DFT results

Calculations on WO₃ (space group Pnma) with r2SCAN with spin–orbit coupling (remark: The undoped crystal's own electrons and holes change the coefficient by 10 μV/K or more up to 10¹⁹ per cm³ at 900 K, and the second set's often at heavier doping and lower temperature too. Those values hang on the gap, and on giving electrons and holes the same relaxation time. r2SCAN usually makes a gap too narrow. HSE06 gives these bands a gap of 1.95 eV) yield an intrinsic σ/τ at 900 K of 0.025 ×10¹⁸ per Ω m s.
With DFT-r2SCAN, we obtain for PdNdKO₃ (space group C2/m) a square root of the 1D mean-square displacement of O at 0 K of 5.9 pm, a square root of the 1D mean-square displacement of O at 300 K of 9.1 pm, a square root of the 1D mean-square displacement of K at 0 K of 5.8 pm, a square root of the 1D mean-square displacement of K at 300 K of 11.2 pm, a square root of the 1D mean-square displacement of Pd at 0 K of 3.4 pm and a square root of the 1D mean-square displacement of Pd at 300 K of 7.0 pm.